{"formula": "monoclinic HfO2", "case": "La-on-Hf substitution adjacent to interstitial H, net spin 0 μB at charge 0 and 1 μB at charge -1", "xc": "HSE06", "remark": "one charge is never the lowest (negative U); the host also self-traps holes; such values missed their lab check", "PL FWHM (0 K, hole capture, initial charge -1) [eV]": 0.53}
{"formula": "InGaZnO4", "sg": "P2/m", "case": "Zn on Ga's site, with its cations ordered, net spin 1 μB at charge 0 and 0 μB at charge -1", "xc": "HSE06", "remark": "such values missed their lab check", "emission FWHM at 0 K for electron capture in charge state 0 [eV]": 0.50}
{"formula": "baddeleyite (ZrO2)", "case": "Cr-on-Zr substitution, net spin 2 μB at charge 0 and 3 μB at charge -1", "xc": "r2SCAN", "remark": "such values missed their lab check", "emission FWHM at 0 K for electron capture in charge state 0 [eV]": 0.60}
{"formula": "α-quartz SiO2", "sg": "P3_221, #154", "case": "As-on-O substitution, net spin 0 μB at charge +3 and 1 μB at charge +2", "xc": "r2SCAN", "remark": "it has rearranged away from the named sites; an unsure charge correction; a lower state was found; such values missed their lab check", "emission FWHM at 0 K for electron capture in charge state +3 [eV]": 0.60}
{"formula": "diamond cubic Si", "case": "interstitial Y, net spin 0 μB at charge +3 and 1 μB at charge +2", "xc": "HISS", "remark": "such values missed their lab check", "emission FWHM at 0 K for electron capture in charge state +3 [eV]": 0.11, "PL FWHM (0 K, hole capture, initial charge +2) [eV]": 0.12}
{"formula": "4H-SiC", "sg": "P63mc", "case": "P on Si's site next to interstitial H, on the hexagonal site of Si, net spin 1 μB at charge +1 and 0 μB at charge 0, in a metastable form at charge +1", "xc": "DD-r²SCAN", "remark": "one charge is never the lowest (negative U); such values missed their lab check", "emission FWHM at 0 K for electron capture in charge state +1 [eV]": 0.49}
{"formula": "hexagonal GaN", "case": "interstitial W, net spin 1 μB at charge +5 and 0 μB at charge +4", "xc": "HISS", "remark": "an unsure charge correction; such values missed their lab check", "emission FWHM at 0 K for electron capture in charge state +5 [eV]": 0.44}
{"formula": "beta-Si3N4", "sg": "P6_3/m, #176", "case": "interstitial Ag, net spin 0 μB at charge +1 and 1 μB at charge 0", "xc": "DD-r²SCAN", "remark": "such values missed their lab check", "emission FWHM at 0 K for electron capture in charge state +1 [eV]": 0.59, "PL FWHM (0 K, hole capture, initial charge 0) [eV]": 0.62}